{"formula": "ScPdAuAg", "sg": "I-4m2", "xc": "PET-MAD-S 1.6 (machine-learned potential)", "remark": "doubtful: it relaxed to a cell whose proportions differ from the given one's by over 8%", "lowest optical phonon at the zone centre (negative if imaginary) [cm⁻¹]": 102.3}
{"formula": "SbAsTe3", "sg": "Pnma", "case": "2D sheet, 1L", "xc": "r²SCAN+D3(BJ)-ATM", "electron affinity [eV]": 4.07}
{"formula": "HfMoCr4", "sg": "F-43m", "case": "neutral Cr vacancy, 24-atom cell, from the pure elements", "xc": "BEEF-vdW", "formation energy [eV]": 2.49}
{"formula": "RuIr3", "sg": "P4/mmm", "case": "(110) surface, 5.7 Å film", "xc": "DFT-HSE06", "remark": "doubtful: it includes the strain energy of another functional's geometry", "surface energy [J/m²]": 3.51}